Computed values

DD-PBE0 on HSE06 geometries predicts that O on C's site next to a vacancy of Si in 4H-SiC in P63mc (4H polytype, charge -1, spin 1/2, on the hexagonal site of C and the quasi-cubic site of Si, about C1 symmetry) has a net spin on all the C atoms of 0.94 electrons, a net spin on all the O atoms of 0.00 electrons and a net spin on all the Si atoms of 0.06 electrons.